MACE-MPA-0 (machine-learned potential) gives trigonal HgZn3STe3 [P3m1] ((10-10) in-plane biaxial strain of +0.8%) a lowest Γ-point phonon frequency excluding acoustic modes (imaginary reported as negative) of 25.11 cm^-1. DFT-LDA predicts that tetragonal HgGa2Se4 [P-42m] has a lowest Γ-point phonon frequency excluding acoustic modes (imaginary reported as negative) of 46.56 cm^-1.